When tetragonal Fe₃Ir₄Si (iron iridium silicide) (I4/mmm) is calculated with DFT (r2SCAN) (remark: not the ground state; doubtful: it relaxed to a cell whose proportions differ from the given one's by over 8%), the DOS near EF (about ±0.2 eV) is 0.473 states/eV per atom, the spin polarization around the Fermi energy is -31.97 %, the GH is 91.06 GPa, the VRH Young's modulus is 243.7 GPa, the C11 is 366.3 GPa and the C12 is 168.8 GPa. We ran optB88-vdW on IrNi5 (C2/m) and found that its DOS near EF (about ±0.2 eV) is 1.817 states/eV per atom, its spin polarization around the Fermi energy is -27.32 % and its largest single-site spin moment (m_max) is 0.509 Bohr magnetons. We ran TM on NbOs3 (Pm-3m) and found that its DOS near EF (about ±0.2 eV) is 1.042 states/eV per atom and its mean Fermi velocity ⟨vF⟩ is 4.923 10⁵ m/s. We ran AM05 on tetragonal Ti-Pd compound TiPd (P4/nmm) (in the TiAu lattice) and found that its DOS near EF (about ±0.2 eV) is 1.133 states/eV per atom and its mean Fermi velocity ⟨vF⟩ is 2.520 10⁵ m/s. We ran BEEF-vdW on Co4Ag (R-3m) and found that its DOS near EF (about ±0.2 eV) is 0.921 states/eV per atom, its spin polarization around the Fermi energy is -69.59 % and its largest single-site spin moment (m_max) is 1.700 Bohr magnetons. We ran DFT (r2SCAN) on V2AlN (P63/mmc) and found that its DOS near EF (about ±0.2 eV) is 0.633 states/eV per atom. When SmIr3B (Pm-3m) (+0.75% biaxial strain in the (001) plane) is calculated with DFT (r2SCAN), the DOS near EF (about ±0.2 eV) is 1.687 states/eV per atom, the spin polarization around the Fermi energy is 69.00 %, the largest single-site spin moment (m_max) is 5.051 Bohr magnetons, the strain energy is 2.331 meV per atom and the avg. in-plane stress (+ = tension) is 3.268 GPa. We ran BEEF-vdW on tetragonal Ag₄NpO₅ (silver neptunium oxide) (I4/m) and found that its DOS near EF (about ±0.2 eV) is 0.253 states/eV per atom, its GH is 20.63 GPa, its VRH Young's modulus is 56.18 GPa, its C11 is 81.21 GPa, its C12 is 39.71 GPa and its C13 is 61.38 GPa. We ran DFT (r2SCAN) on tetragonal W-Ru-Cu compound WRuCu (I4mm) and found that its DOS near EF (about ±0.2 eV) is 0.905 states/eV per atom and its mean Fermi velocity ⟨vF⟩ is 2.209 10⁵ m/s. When tetragonal cupric oxide (CuO) (P4₂/mmc) (under +1.5% shear between [001] and [100]) is calculated with SG4, the DOS near EF (about ±0.2 eV) is 0.549 states/eV per atom, the mean Fermi velocity ⟨vF⟩ is 3.038 10⁵ m/s, the strain energy is 0.077 meV per atom and the shear stress component is 0.105 GPa. When SrPdNiGa5 (Imm2) is calculated with DFT (LDA), the DOS near EF (about ±0.2 eV) is 0.300 states/eV per atom. We ran DFT (LDA) on hexagonal Mo-Ir-Ni compound Mo₂Ir₃Ni₃ (P-6m2) and found that its DOS near EF (about ±0.2 eV) is 0.859 states/eV per atom. We ran BLYP on tetragonal Ta₂PdSb₃ (tantalum palladium antimonide) (P-4m2) and found that its DOS near EF (about ±0.2 eV) is 0.712 states/eV per atom, its GH is 44.18 GPa, its VRH Young's modulus is 116.8 GPa, its C11 is 145.1 GPa, its C12 is 90.05 GPa and its C13 is 82.89 GPa. When rhombohedral Mg₂HfBiO₆ (magnesium hafnium bismuth oxide) (R3) is calculated with DFT (LDA), the DOS near EF (about ±0.2 eV) is 0.480 states/eV per atom. We ran DFT (r2SCAN) on Au2Ag2Ga (P4/mbm) (-3% uniaxial strain along [110], other dimensions held) and found that its DOS near EF (about ±0.2 eV) is 0.303 states/eV per atom and its uniaxial tensile stress (negative in compression) is -4.910 GPa. We ran DFT (r2SCAN) on orthorhombic HfZrTa₂NbC₅ (Imm2) ((001) plane strained biaxially by -1.5%) and found that its DOS near EF (about ±0.2 eV) is 0.295 states/eV per atom, its strain energy is 10.96 meV per atom and its avg. in-plane stress (+ = tension) is -10.13 GPa. When orthorhombic Mo-Ir-Pt compound Mo₂IrPt₅ (Amm2) ((001) plane strained biaxially by -2%) is calculated with SOGGA, the DOS near EF (about ±0.2 eV) is 0.881 states/eV per atom, the strain energy is 21.35 meV per atom and the avg. in-plane stress (+ = tension) is -11.72 GPa. When tetragonal Ru-Ag-Co-Al compound RuAgCo₂Al₄ (I4/mmm) is calculated with BLYP, the DOS near EF (about ±0.2 eV) is 0.419 states/eV per atom. When tetragonal Ta₂WGe₂ (tantalum tungsten germanide) (P4/mbm) ((001) plane strained biaxially by +1.5%) is calculated with mBEEF, the DOS near EF (about ±0.2 eV) is 0.559 states/eV per atom. We ran hybrid DFT (HSE06) on cubic Ir-Sn compound Ir₇Sn (Fm-3m) (in the Ir₇Al lattice) (remark: doubtful: the average over energy may be far from the value at the Fermi level itself, and can even change the other way) and found that its DOS near EF (about ±0.2 eV) is 0.465 states/eV per atom. When cubic Mg-Cu compound Mg₂Cu (Fm-3m) (in the Mg₂Ni lattice) is calculated with DFT (r2SCAN), the DOS near EF (about ±0.2 eV) is 0.435 states/eV per atom, the mean Fermi velocity ⟨vF⟩ is 10.01 10⁵ m/s, the GH is 13.68 GPa, the VRH Young's modulus is 38.36 GPa, the C11 is 100.5 GPa and the C12 is 47.91 GPa. We ran DFT-PBEsol on tetragonal Nb₅MoSi₂ (niobium molybdenum silicide) (P-4m2) (in the V₅MoSi₂ lattice) and found that its DOS near EF (about ±0.2 eV) is 0.779 states/eV per atom. When hexagonal Fe₆BSi₂ (P-62m) is calculated with WC, the DOS near EF (about ±0.2 eV) is 0.625 states/eV per atom, the spin polarization around the Fermi energy is -36.97 % and the largest single-site spin moment (m_max) is 2.131 Bohr magnetons. We ran DFT (r2SCAN) on rhombohedral Fe-Co-In compound Fe₄CoIn₂ (R-3m) (under uniaxial strain of -0.75% in the [0001] direction) and found that its DOS near EF (about ±0.2 eV) is 0.575 states/eV per atom, its spin polarization around the Fermi energy is -40.32 % and its largest single-site spin moment (m_max) is 2.716 Bohr magnetons. When tetragonal Ni-Fe-Pt compound Ni₃FePt₄ (P4/mmm) is calculated with HISS, the DOS near EF (about ±0.2 eV) is 0.266 states/eV per atom, the spin polarization around the Fermi energy is -30.18 % and the largest single-site spin moment (m_max) is 3.534 Bohr magnetons. We ran OFR2 on AuSn2Bi (P21/m) and found that its DOS near EF (about ±0.2 eV) is 0.493 states/eV per atom. When monoclinic ordered TaCoSi₀.₅Ge₀.₅ (Pm) (in the Ta₂Pt₂SiGe lattice) is calculated with HISS, the DOS near EF (about ±0.2 eV) is 0.494 states/eV per atom. When tetragonal YOs₂Ge₂ (yttrium osmium germanide) (I4/mmm) is calculated with DFT (LDA), the DOS near EF (about ±0.2 eV) is 0.601 states/eV per atom. We ran DFT-PBEsol on tetragonal Zr-Au-In compound Zr₃Au₂In (P4/mmm) (under uniaxial strain of +2% in the [001] direction) and found that its DOS near EF (about ±0.2 eV) is 0.851 states/eV per atom and its uniaxial tensile stress (negative in compression) is 1.113 GPa. When tetrataenite (FeNi) (under 4 GPa) is calculated with DFT (LDA), the DOS near EF (about ±0.2 eV) is 0.659 states/eV per atom, the mean Fermi velocity ⟨vF⟩ is 4.334 10⁵ m/s, the spin polarization around the Fermi energy is -22.05 % and the largest single-site spin moment (m_max) is 2.445 Bohr magnetons. In the lab, Fe0.5Ni0.5 (alloy, Fm-3m) at ambient pressure shows an ordered moment of 2.6 μB (for Fe, neutron diffraction and magnetometry). We ran vdW-DF2 on tetragonal ordered SrIn₀.₅Ga₁.₅Ag₂ (P-4m2) and found that its DOS near EF (about ±0.2 eV) is 0.493 states/eV per atom. We ran PBEsol+SOC on tetragonal Ti-Ta-Mo compound TiTa₂Mo₅ (I4/mmm) (under uniaxial strain of +1.6% in the [110] direction) and found that its DOS near EF (about ±0.2 eV) is 0.772 states/eV per atom.